Simulation summary

We ran DFT (LDA) on Cu24Al7Pb (Imm2) and found that its shear modulus is 55 GPa and its modulus of elasticity is 148 GPa.
We ran r²SCAN+rVV10 on K$_2$NaAlAs$_2$ (No. 72) and found that its shear modulus is 17 GPa and its modulus of elasticity is 42 GPa.
We ran DFT (r2SCAN) on ZrFeAl (No. 38) and found that its shear modulus is 78 GPa and its modulus of elasticity is 193 GPa.
We ran DFT (r2SCAN) on CuPdAsSe$_2$ (No. 14) and found that its shear modulus is 17 GPa and its modulus of elasticity is 45 GPa.
When ZrTi$_2$Ge (No. 86) is calculated with DFT (r2SCAN), the shear modulus is 62 GPa and the modulus of elasticity is 158 GPa.
We ran r²SCAN+rVV10 on calcium silicofluoride (#148) and found that its shear modulus is 22 GPa and its modulus of elasticity is 50 GPa.
When CuAuS (Cmcm) is calculated with DFT (r2SCAN), the shear modulus is 11 GPa and the modulus of elasticity is 32 GPa.
We ran r²SCAN+rVV10 on CaAl2Si2-type BaCd$_2$As$_2$ and found that its shear modulus is 30 GPa and its modulus of elasticity is 76 GPa.
We ran DFT (r2SCAN) on La$_8$Zn$_7$GeC$_8$ (No. 8) and found that its shear modulus is 27 GPa and its modulus of elasticity is 71 GPa.
When NiBi$_3$ (No. 204) is calculated with r²SCAN+rVV10, the shear modulus is 28 GPa and the modulus of elasticity is 75 GPa.
We ran r²SCAN+rVV10 on Sm$_2$BiO$_2$ (No. 139) and found that its shear modulus is 38 GPa and its modulus of elasticity is 97 GPa.
When In2SnSe (P-3m1) is calculated with r²SCAN+rVV10, the shear modulus is 7 GPa and the modulus of elasticity is 21 GPa.
We ran r²SCAN+rVV10 on NaLa$_{16}$Cu$_{15}$Sb$_{32}$ (No. 121) and found that its shear modulus is 31 GPa and its modulus of elasticity is 82 GPa.
When La2Ni2Te (P-6m2) is calculated with r²SCAN+rVV10, the shear modulus is 17 GPa and the modulus of elasticity is 47 GPa.
We ran DFT (r2SCAN) on Eu$_2$IrH$_4$ (No. 139) and found that its shear modulus is 26 GPa and its modulus of elasticity is 67 GPa.
When Nb$_7$VSi$_8$O$_{32}$ (No. 8) is calculated with DFT (r2SCAN), the shear modulus is 96 GPa and the modulus of elasticity is 250 GPa.
When Ir2SnSb (P-6m2) is calculated with r²SCAN+rVV10, the shear modulus is 71 GPa and the modulus of elasticity is 188 GPa.
We ran DFT (r2SCAN) on α-VIr (Cmmm) and found that its shear modulus is 133 GPa and its modulus of elasticity is 344 GPa.
When LiSc$_2$Rh$_3$ (No. 164) is calculated with DFT (r2SCAN), the shear modulus is 49 GPa and the modulus of elasticity is 132 GPa.
We ran DFT (LDA) on TiRhAs (No. 62) and found that its shear modulus is 91 GPa and its modulus of elasticity is 238 GPa.
We ran DFT (PBEsol) on Sr$_{23}$BeHf$_4$O$_{32}$ (No. 8) and found that its shear modulus is 53 GPa and its modulus of elasticity is 133 GPa.
We ran DFT (PBEsol) on SmCo2Si2 (I4/mmm) and found that its shear modulus is 98 GPa and its modulus of elasticity is 243 GPa.
We ran DFT (r2SCAN) on Cu$_2$Ag (No. 139) and found that its shear modulus is 28 GPa and its modulus of elasticity is 79 GPa.
When NbON (No. 109) is calculated with r²SCAN+rVV10, the shear modulus is 62 GPa and the modulus of elasticity is 169 GPa.
We ran DFT (r2SCAN) on Th$_2$Hg (No. 140) and found that its shear modulus is 27 GPa and its modulus of elasticity is 72 GPa.
We ran DFT (PBEsol) on Hf$_4$BN$_3$ (No. 221) and found that its shear modulus is 175 GPa and its modulus of elasticity is 427 GPa.
When MnB$_{11}$S$_{12}$O$_{54}$ (No. 1) is calculated with r²SCAN+rVV10, the shear modulus is 33 GPa and the modulus of elasticity is 77 GPa.
We ran r²SCAN+rVV10 on AgGaI4 (I-4) and found that its shear modulus is 6 GPa and its modulus of elasticity is 16 GPa.
We ran r²SCAN+rVV10 on MgZnO$_2$ (No. 33) and found that its shear modulus is 45 GPa and its modulus of elasticity is 121 GPa.
We ran r²SCAN+U on Ni4Nb2O9 (Pbcn) and found that its shear modulus is 77 GPa and its modulus of elasticity is 201 GPa.
We ran r²SCAN+rVV10 on Sr$_4$Mg$_3$Ga$_5$ (No. 194) and found that its shear modulus is 28 GPa and its modulus of elasticity is 68 GPa.
When SrInBi (No. 62) is calculated with r²SCAN+rVV10, the shear modulus is 13 GPa and the modulus of elasticity is 34 GPa.